| Compound | Symmetry | Case | Theory | Remark | Maximum zone-center phonon frequency (no LO-TO splitting) [1/cm] |
|---|---|---|---|---|---|
| ScHfCu2 | P4/mmm | uniaxial [100] strain of +0.5% | PBEsol | without LO-TO splitting | 220 |